Simulation summary

r2SCAN predicts that NaCoCaBaN (Imma, no. 74) has a mean bond length at the Ca site for 2-fold coordination of 2.703 Å.